DFT results

Mg<sub>6</sub>IrCu<sub>2</sub> (space group P-3m1) by PBEsol → bulk modulus 66 GPa
MgSnTe<sub>2</sub> (space group R-3m) by rSCAN → volume 29.7 Å³ per atom